DFT results

Calculations on MgOs2O6 (P42/mnm) with r²SCAN yield a density-of-states mass of conduction electrons of 1.9 m_e, an electron effective density of states (Nc) at 300 K of 6.6e+19 cm⁻³, a separation between the lowest conduction band and the next one of the same spin of 0.06 eV, a hole effective mass m_h* of 2.3 m_e, a hole DOS mass m_dh of 8.1 m_e and an effective valence band density of states (300 K) of 5.8e+20 cm⁻³.